crystal; case; theory; remark; result
β-Si3N4(0001) with 6.0 × 10¹⁴ cm⁻² OH and 6.0 × 10¹⁴ cm⁻² NH; reaction O-H* + SiMe2(NMe2)2 → O-SiMe2(NMe2)* + HNMe2 (SiMe2(NMe2)2 = bis(dimethylamino)dimethylsilane), lateral cell area 1.50 nm², under 10 Pa of gas; transition-state theory on HSE06-D3(BJ)//r2SCAN+rVV10; "not checked against measurements; the slab has a lower form"; "Arrhenius activation energy for product desorption into the gas phase at 250 °C 0.80 eV; decadic logarithm of the rate constant for release of the gaseous product from the surface in s⁻¹ at 250 °C 8.9"
Cu2O(100) with 5.6 bridging OH per nm² (a model of copper's native oxide); reaction CoCp(CO)2 → Co(C5H5)(CO)* + CO (CoCp(CO)2 = dicarbonyl(cyclopentadienyl)cobalt), 1.43 nm² cell, gas at 10 Pa; transition-state theory on r2SCAN+rVV10; "not checked against measurements; a structure isn't fully relaxed"; "Arrhenius activation energy for product desorption into the gas phase at 250 °C 0.65 eV; base-10 logarithm of the Arrhenius A factor for release of the gaseous product from the surface, in s⁻¹, at 250 °C 15.4; decadic logarithm of the rate constant for release of the gaseous product from the surface in s⁻¹ at 250 °C 9.2"
non-crystalline Al2O3 with 7.2 surface OH groups per square nanometer; "reaction O-H* + Ru(EtCp)2 → O-Ru(EtCp)* + EtCpH (Ru(EtCp)2 = bis(ethylcyclopentadienyl)ruthenium) at a full inhibitor layer of bis(dimethylamino)dimethylsilane (bound by SiMe2(NMe2)2 + H* → SiC4H12N* + C2H7N; 1.8 per nm²), less one molecule per cell,, lateral cell area 1.11 nm², under 10 Pa of gas"; transition-state theory on r2SCAN+rVV10; "not checked against measurements; one patch of a glass that a learned potential made; the slab has a lower form; with estimated vibrations"; "Arrhenius activation energy for product desorption into the gas phase at 250 °C 0.90 eV; base-10 logarithm of the Arrhenius A factor for release of the gaseous product from the surface, in s⁻¹, at 250 °C 20.2; decadic logarithm of the rate constant for release of the gaseous product from the surface in s⁻¹ at 250 °C 11.5"
non-crystalline TiO2 with 4.1 surface OH groups per square nanometer; "reaction [C5H13O2Si]* + Ru(tmm)(CO)3 → [C5H13O2Si]Ru(tmm)(CO)2* + CO (Ru(tmm)(CO)3 = tricarbonyl(trimethylenemethane)ruthenium) at a full inhibitor layer of trimethoxy(propyl)silane (bound by Si(nPr)(OMe)3 + H* → SiC5H13O2* + CH4O; 2.0 per nm²), lateral cell area 1.46 nm², under 10 Pa of gas"; transition-state theory on HSE06-D3(BJ)//r2SCAN+rVV10; "not checked against measurements; one patch of a glass that a learned potential made; with estimated vibrations"; "Arrhenius activation energy for product desorption into the gas phase at 250 °C 0.19 eV; decadic logarithm of the rate constant for release of the gaseous product from the surface in s⁻¹ at 250 °C 12.5"